{"compound": "Pb2TiSnO6", "space_group": "Pmm2", "system": "+5.4% shear strain between [010] and [001]", "method": "LDA+U", "remark": "doubtful", "hole mass (harmonic mean over directions) [m_e]": 0.706}
{"compound": "In3TeSeS", "space_group": "Cm", "system": "under 1.5 GPa", "method": "r²SCAN+D3(BJ)", "hole mass (harmonic mean over directions) [m_e]": 0.256}
{"compound": "Sn3GeO8", "space_group": "Cmmm", "method": "revPBE", "hole mass (harmonic mean over directions) [m_e]": 1.536}
{"compound": "BaSrHfTiO6", "space_group": "P4/nmm", "system": "-0.75% biaxial strain in the (001) plane", "method": "PBEsol", "remark": "doubtful", "hole mass (harmonic mean over directions) [m_e]": 1.276}